Compound	Space group	System	Method	Remark	Result
cubic NbIrPb	F-43m, No. 216	-	DFT-LDA	-	shear modulus (Hill average) 60.62 GPa; Young's modulus (Hill average) 163.8 GPa; elastic constant C11 263.4 GPa; elastic constant C12 142.7 GPa; elastic constant C44 60.80 GPa; Poisson's ratio (Hill average) 0.351
tetragonal Mg2Rh2Zn	P4/mbm, No. 127	(101) surface plane, film thickness 13.2 Å	BEEF-vdW	-	work function 4.08 eV
trigonal Mo3SnS6Se2	P3m1, No. 156	P(S) defect (site 2 of 6), substituted fraction x = 1/18	DFT-LDA	doubtful: it includes the strain energy of another functional's geometry	substitution energy 1.57 eV
tetragonal Cr2AgS4	I4_1/amd, No. 141	S(Cr)[0] defect, 28-atom cell, chemical potentials of the pure elements	SevenNet-0 (machine-learned potential)	-	formation energy 3.39 eV
TaTe4I	P-1	-	rev-vdW-DF2	-	formation energy -0.34 eV/atom
Hf2ZrNi	P4/mmm	(110) surface, 4.5 Å film	HSE12	doubtful: it includes the strain energy of another functional's geometry	surface energy 1.58 J/m2
YPdBi2	P4/nmm	(100) surface, 4.6 Å film	BLYP	-	calculated band gap 0.00 eV
monoclinic Ca2LaSbO6	P2_1/c, No. 14	(001) surface plane, film thickness 12.3 Å	r2SCAN+D4	doubtful: the cells may differ in a second way, such as a distortion that only some of them made, so their differences needn't come from the stated change	electron affinity 1.20 eV
trigonal ordered WVS3.5Se0.5	P3m1, No. 156	v(V)[0] defect (next to 6 S), supercell of 36 atoms	DFT (PBEsol)	-	density of states within about 0.4 eV of the Fermi level 0.263 states/eV per atom; largest spin moment on one atom 0.889 μB
triclinic Cu3AgZn2Sn2S8	P1, No. 1	-	r2SCAN+SOC	-	volume 20.7 Å³/atom
TlF	Pmmn	(010) surface, 4.4 Å film	hybrid DFT (HSE06)	-	calculated smallest direct gap 4.823 eV
rhombohedral Zr2Ni3Sn2	R3m, No. 160	V(Zr)[0] defect (11-fold site), supercell of 28 atoms	hybrid DFT (HSE06)	-	density of states within about 0.4 eV of the Fermi level 0.356 states/eV per atom
rhombohedral BaPbMgN6Ge6O6	R3, No. 146	-	revTPSS	doubtful: it includes the strain energy of another functional's geometry	energy of mixing from Ba2MgN6Ge6O6 and Pb2MgN6Ge6O6 in the R-3 structure 3.172 meV/atom
orthorhombic YNiO3	-	(100) surface plane, film thickness 8.2 Å	DFT (r2SCAN)	-	surface energy 1.51 J/m2
cubic ZrTiMoIr	F-43m, No. 216	H(i)[0] defect, 32-atom cell, chemical potentials of the pure elements	PET-MAD-S 1.6 (machine-learned potential)	-	formation energy 0.04 eV
Sc8SnBi3	I4mm	-	DFT (PBEsol)	-	formation energy -0.63 eV/atom